First-principles data

amorphous In-Ga-Zn oxide (In:Ga:Zn = 1:1:4), Zn atom (with a share of the trapped electrons; neighbours O at 2.02, 2.04 and 2.08 Å; nearest metal Ga at 2.56 Å; 1.73 Å from the defect) at an O vacancy (charge 0; the missing O was bonded to 1 Ga and 2 Zn; nearest metals Ga at 1.5 Å, Zn at 1.7 Å, Zn at 2.2 Å, Zn at 3.1 Å and Zn at 3.2 Å); r²SCAN (remark: a learned potential made the glass); change in s-orbital occupation in the atomic sphere relative to the same atom in the defect-free structure 0.05
amorphous Ga-Zn-O with Ga:Zn = 5:1, Ga atom (with a share of the trapped electrons; neighbours O at 1.89, 1.89 and 1.91 Å; nearest metal Ga at 2.41 Å; 1.41 Å from the defect) at an O vacancy (charge 0; the missing O was bonded to 3 Ga and 1 Zn; nearest metals Ga at 1.4 Å, Ga at 1.8 Å, Zn at 2.6 Å, Ga at 2.8 Å and Ga at 3.5 Å); r²SCAN (remark: a learned potential made the glass; includes a lasting rearrangement of the glass); change in s-orbital occupation in the atomic sphere relative to the same atom in the defect-free structure 0.07